## CsHTe [P21/m]
PBEsol+D4 results
lowest optical phonon at the zone centre (negative if imaginary): 13.34 cm⁻¹
mean electronic relative permittivity: 3.732
long-wavelength refractive index (mean over directions): 1.932

## ScNb3C2P2 [P3m1]
MACE-MPA-0 (machine-learned potential) results
formation energy: -0.8 eV per atom

## InScN₂ [P6̄m2]
AM05 results
remark: doubtful: it includes the strain energy of another functional's geometry
energy relative to the P-3m1 order with 50% unlike pairs: 33.41 meV/atom

## Lu4FeZn3 [P4/mmm]
DFT (LDA) results
computed band gap: 0.0 eV

## Nb₅CN₄ [R3̄m]
DFT-PBEsol results
formation energy: -1.1 eV per atom

## K₄CuCl₅ [R3m]
hybrid DFT (HSE06) results
formation energy: -1.6 eV per atom

## Ag2MnSeO6 [R3]
SevenNet-0+D3(BJ) (machine-learned potential) results
lowest optical phonon at the zone centre (negative if imaginary): 86.27 cm⁻¹

## Sb₈O₈Te₃S [P4/mmm]
hybrid DFT (HSE06) results
remark: doubtful: it includes the strain energy of another functional's geometry
formation energy: -0.7 eV per atom